ZrSiO4 in #141, La–vacancy defect pair (La_Zr–V_O), charge +1, atom: Zr with 7 O at 2.05 to 2.41 Å, 2.5 Å from the defect by r²SCAN ΔSCF (remark: such values missed their lab check, which had only other elements) -> ΔEB(Zr 3d) relative to the perfect crystal 0.48 eV, Zr 3d BE shift due to initial-state effects, relative to the perfect lattice 0.44 eV, final-state term of the Zr 3d CLS (referenced to the defect-free bulk) 0.04 eV
HfZrO4 in Pc, C on O's site next to Ti on Hf's site, polar orthorhombic phase, Hf and Zr in alternate (001) planes, charge -2, on the O site with 2 Hf at 2.12 to 2.24 Å and 2 Zr at 2.15 to 2.26 Å, atom: Zr with 6 O at 2.09 to 2.27 Å and 1 C at 2.16 Å, 2.2 Å from the defect by PBEsol ΔSCF on r²SCAN geometries (remark: such values missed their lab check, which had only other elements) -> ΔEB(Zr 3d) relative to the perfect crystal -1.25 eV